With PET-OMat-S (machine-learned potential), we obtain for K2FeF5 (space group P4/mmm) a maximum zone-centre vibrational frequency of the computational cell of 530.3 cm-1.
Calculations on NbAu3 (space group Pmmn) with vdW-DF2 yield a heat of formation of -0.02 eV/atom.
With HSE03, we obtain for Ta2Te9 (space group C2/c) a theoretical minimum direct band gap of 0.652 eV.
Calculations on C12H16Cl4N2O6Pt (space group P-1) with LDA yield an effective mass of electrons of 1.67 m0.
Calculations on Ta2MnPd9 (space group I4/mmm) (I4/mmm ordered phase, 56% dissimilar pairs) with HSE06 (remark: doubtful: it includes the strain energy of another functional's geometry) yield a heat of formation of -0.62 eV/atom.
Calculations on MgHgCdS3 (space group P3m1) with HSE06@PBE yield a theoretical E_g of 1.71 eV.
Calculations on Ca2ScAgS4 (space group P2/m) with MACE-MPA-0 (machine-learned potential) (remark: without LO-TO splitting) yield a highest phonon wavenumber at q = 0 (without LO–TO splitting) of 277 cm-1.
With PBEsol, we obtain for SrLi2Au2Al2 (space group R-3m) (with the lattice vectors of SrMg2Au2Al2) a compression modulus of 32 GPa.